bare Ge(100), with buckled dimers (p(2×2)), surface Ge atom (bonded to H and 3 Ge; 0.4 Å below the adsorbate-free surface's top heavy atom) beside the adsorbed product of the step N2H4 → NHNH2* + H* (N2H4 dissociates at a bond to H), coverage 0.78 per nm² by PBEsol ΔSCF on r2SCAN+rVV10 geometries (remark: a 3p hole stands in for the 3d one; the product may have lower forms) -> BE(Ge 3d5/2) relative to E$_{vac}$ of the surface prior to adsorption (single-line experimental calibration) 33.63 eV, Ge 3d5/2 BE shift from the substrate signal -0.19 eV